Compound; Symmetry; Case; Functional; Band gap by G0W0 from HSE06 with spin-orbit coupling [eV]; Splitting of the conduction edge between the spins by G0W0 from HSE06 with spin-orbit coupling [eV]; Margin from the conduction edge up to the lowest empty d level by G0W0 from HSE06 with spin-orbit coupling [eV]
monoclinic scandium vanadium oxide ScV2O6; No. 8; start: HSE06; spin-polarised G0W0 from HSE06 (with r2SCAN+U's spin-orbit coupling added); 2.27; 0.00; 0.00
LiNi3O4; C2/m; start: HSE06; spin-polarised G0W0 from HSE06 (with PBEsol+U's spin-orbit coupling added); 1.97; 0.66; 0.00
orthorhombic Na2CoGeO4; No. 31; start: HSE06; spin-polarised G0W0 from HSE06 (with r2SCAN+U's spin-orbit coupling added); 4.13; 0.00; 2.13
AlVO3; R-3; start: HSE06; spin-polarised G0W0 from HSE06 (with r2SCAN+U's spin-orbit coupling added); 2.87; 0.00; 0.00
rhombohedral strontium nickel oxide SrNi4O8; No. 166; start: HSE06; spin-polarised G0W0 from HSE06 (with r2SCAN+U's spin-orbit coupling added); 2.17; 0.00; 0.00